Computed values

AgSr4Zn3 in Pmm2
functional: r2SCAN meta-GGA
⟨q_Bader⟩(Sr): 1.24 e
⟨q_Bader⟩(Ag): -1.40 e
⟨q_Bader⟩(Zn): -1.18 e

V6CrGe in Pm-3
functional: r2SCAN meta-GGA
magnetization: 0.012 T
spin polarization at the Fermi level: 21 %

AlCa3Zn3 in Cmcm
functional: r2SCAN meta-GGA
CIE L*: 86
redness (a*): 0.00
CIE b*: 6
CIELAB chroma C*: 6

BaAg2In2 in C2/c
functional: r2SCAN meta-GGA
average atomic basin volume of barium from Bader analysis: 29.4 Å3
average atomic basin volume of silver from Bader analysis: 24.7 Å3
average atomic basin volume of indium from Bader analysis: 29.9 Å3

Cu3MnSe4 in I-42m
functional: r2SCAN meta-GGA
d(log moment)/d(log volume): 0.93
bulk modulus B: 65.6 GPa

AcLiPuTe3 in P21/m
functional: r²SCAN+rVV10
volume: 32.8 A^3/atom

Ti4Ge2CN in P-3m1
functional: r2SCAN meta-GGA
average atomic basin volume of titanium from Bader analysis: 9.3 Å3
average atomic basin volume of germanium from Bader analysis: 21.1 Å3
average atomic basin volume of carbon from Bader analysis: 12.8 Å3
average atomic basin volume of nitrogen from Bader analysis: 11.7 Å3

AgGa4Mg3 in Immm
functional: r2SCAN meta-GGA
optical dielectric constant (real part, 633 nm): -20
optical dielectric constant (imaginary part, 633 nm): 25